Q: What does ωB97X-D3(BJ) give for gaseous BO(OH) (name: hydroxooxoboron)?
A: The harmonic vibrational frequency of mode 1 of 6 (ascending order) is 464 1/cm, the harmonic vibrational frequency of mode 2 of 6 (ascending order) is 523 1/cm, the harmonic vibrational frequency of mode 3 of 6 (ascending order) is 942 1/cm, the harmonic vibrational frequency of mode 4 of 6 (ascending order) is 1034 1/cm, the harmonic vibrational frequency of mode 5 of 6 (ascending order) is 2106 1/cm and the harmonic vibrational frequency of mode 6 of 6 (ascending order) is 3902 1/cm.

Task: estimate the r2SCAN meta-GGA result for the coincidence interface of Si-terminated NiSi2(111) with Ti-terminated TiN(111) (matched at 7:12 surface cells, rotated by 10.9°, TiN strained by -2.8% and -2.8%) (remark: not checked against measurements; an idealized interface).
Answer: W_sep for cleavage within the NiSi2, interfacial NiSi2 layer left on the interface 2.17 J m-2

Q: What does harmonic transition-state theory on optB88-vdW//rev-vdW-DF2 give for CHCCCHCC* → CCCHCC* + CH* on Ru(10-11) (remark: the same calculation in rev-vdW-DF2 missed its lab check on barriers; no saddle, as the path falls straight to the products)?
A: The log10 of the forward rate constant in s⁻¹ at 200 °C is 1.4, the log10 of the forward rate constant in s⁻¹ at 300 °C is 3.4, the log10 of the forward rate constant in s⁻¹ at 400 °C is 4.8 and the log10 of the reverse rate constant in s⁻¹ at 300 °C, per site at unit coverages is -0.8.

Q: What does ωB97M-V//ωB97X-D3(BJ) give for the gas-phase ion-pair formation e⁻ + FeCpCl(CO) → FeCl(CO)⁺ + Cp⁻ + e⁻ (remark: not checked against measurements; a ground state's spin is unsure)?
A: The thermochemical threshold at 0 K is 8.81 eV.

Task: estimate the LAK on r2SCAN geometries result for an O atom (neighbours Zn at 1.94 Å (which has 4 O), In at 2.09 Å (5 O), Zn at 2.10 Å (4 O), In at 2.23 Å (5 O); 2.66 Å from the defect) at interstitial H (charge 0; as H on metal; nearest metals Zn at 1.8 Å, Ga at 3.1 Å, Zn at 3.2 Å, In at 3.2 Å and In at 3.3 Å) in a-InGaZnO4 (low density, 5.24 g/cc) (remark: a learned potential made the glass; this form is never the stable one in HSE06).
Answer: N_s↑ − N_s↓ in the atom's PAW sphere 0.002 electrons and l = 1 projected spin population in the atom's PAW augmentation sphere 0.047 electrons

Task: estimate the PBEsol on HSE06 geometries result for the P_Hf defect in monoclinic HfO2 (charge 0, spin 1/2, about C1 symmetry, nucleus: O with 3 Hf at 2.09 to 2.16 Å, 2.65 Å from the atom with the most spin) (remark: this charge is never the stable one).
Answer: ¹⁷O hyperfine coupling (A_xx + A_yy + A_zz)/3 -12.9 MHz, electron–nuclear dipolar coupling constant T for ¹⁷O (A∥ = A_iso + 2T) -6.85 MHz, ¹⁷O NQCC 0.74 MHz and integrated spin magnetization in the atom's Voronoi volume 0.050 electrons

Q: What does HSE06 (partly with r2SCAN force constants) + T-matrix and Boltzmann transport give for F on C's site in C (Fd-3m) (charge +1, no free-carrier scattering, 1e20 defects/cm³) (remark: the same calculation in r2SCAN missed its lab check on dopants that give free carriers; from a small supercell, whose images affect the defect strongly)?
A: The relative lowering of the 300 K lattice thermal conductivity is 74 % and the defect-induced thermal resistivity at 300 K is 1.1 m K/kW.

Q: What does DFT-LDA give for perovskite (SrTiO3)_4 containing 1 substitutional Ba at Sr positions ((110) epilayer, in-plane strain ε_∥ = 0%, space group Pm, pseudocubic a ≤ b) (remark: not checked against measurements; for one orientation of the dopants; its symmetry isn't settled; omits the quantum motion that keeps real SrTiO3 non-polar; includes local shifts around the defects)?
A: The mean Ti polar displacement ⟨u_a⟩ is 0.038 Å, the mean Ti polar displacement along the b axis is 0.038 Å and the polar displacement parallel to c averaged over titanium sites is 0.032 Å.